compound; symmetry; system; functional; work function [eV]
La2ZnGa10; I4/mmm; (100) surface, ending in La2ZnGa10 over La2ZnGa10; r2SCAN; 4.1
La2RhN3; Immm; (001) surface, ending in half a plane of RhN over La; r2SCAN; 4.5
Al5 Mo1 (0001) surface; R-3c, No. 167; MoAl2 termination above 3 Al; r2SCAN; 4.2
Ag2 Sn2 Sr1 (101) surface; I4/mmm, No. 139; half a layer of Sr termination above Ag; r2SCAN; 3.3